{"formula": "bare monoclinic HfO2(001)", "case": "ordered monolayer of the phosphonic acid C18H39O3P (R-PO(OH)2 → RPO3H* + H*, R = octadecyl, H* on a surface anion)", "xc": "BEEF-vdW on rev-vdW-DF2 geometries", "remark": "this kind of calculation missed its lab check; at one density or more, protons moved, so the layer isn't quite the equation's product; at one density or more, includes a rearrangement of the surface", "surface density that minimises the energy per molecule, of the two values 2.53 and 3.79 [molecules/nm²]": 2.53}
{"formula": "(111) face of bare copper", "case": "ordered monolayer of the amine C4H11N (R-NH2 → RNH2*, R = butyl)", "xc": "rev-vdW-DF2", "remark": "this kind of calculation missed its lab check; at one density or more, not every molecule is bonded to the surface", "molecular areal density of lowest energy per molecule (candidates 3.64, 4.55 and 5.21) [molecules/nm²]": 3.64}
{"formula": "clean alpha-Al2O3 (0001)", "case": "ordered monolayer of the carboxylic acid C7H6O2 (R-COOH → RCOO* + H*, R = phenyl, H* on a surface anion)", "xc": "rev-vdW-DF2", "remark": "this kind of calculation missed its lab check", "molecular areal density of lowest energy per molecule (candidates 2.56, 3.41 and 5.11) [molecules/nm²]": 3.41}
{"formula": "bare Mo(110)", "case": "ordered monolayer of the carboxylic acid C19H38O2 (R-COOH → RCOO* + ½ H2, R = octadecyl)", "xc": "rev-vdW-DF2", "remark": "this kind of calculation missed its lab check; at one density or more, a carboxylate has bent over, and binds through its carbon too", "molecular areal density of lowest energy per molecule (candidates 3.58, 4.09 and 4.77) [molecules/nm²]": 3.58}